- Ag₂CuZn₃ intermetallic (space group No. 65), (010) surface plane, 19.0 Å film: HSE12 density of electronic states g(E) within roughly 0.2 eV on either side of the Fermi level 0.213 states/eV per atom
- NaPdO₆I(11-20) slab (space group No. 149), 7.7 Å film: GGA-PBEsol E_surf 1.4 J m⁻²
- Mn₅FeCo₆ intermetallic (space group No. 65): r2SCAN+rVV10 magnetization M 2.1 μB/atom
- SrPd₄Bi₂ intermetallic (space group No. 140), neutral Pd(Bi), 28-atom cell: GGA-PBEsol density of electronic states g(E) within roughly 0.4 eV on either side of the Fermi level 0.516 states/eV per atom